* (102) Ag₂BeGeSe₄ surface (space group I4̄2m, No. 121): r²SCAN+rVV10 E_vac − E_VBM 5.45 eV
* α-NaVO3 (space group C2/c), (110) surface: DFT-r2SCAN E_vac − E_VBM 7.22 eV
* (010) Mg₂CdZnSe₄ surface (space group Pmn2₁, No. 31): DFT-r2SCAN E_vac − E_VBM 6.42 eV
* (100) CuAsSe surface (space group Pnma, No. 62): DFT-r2SCAN E_vac − E_VBM 4.46 eV
* Ba3SiS5 (space group Pnma), (011) surface: DFT-r2SCAN E_vac − E_VBM 4.23 eV
* chalcopyrite AgAlSe2 (space group I-42d), (110) surface: DFT-r2SCAN E_vac − E_VBM 6.07 eV
* Na4Bi2O5 (space group P-1), (-111) surface: DFT-r2SCAN E_vac − E_VBM 4.59 eV
* (112̄0) HgGaSbTe surface (space group R3m, No. 160): r²SCAN+rVV10 E_vac − E_VBM 4.91 eV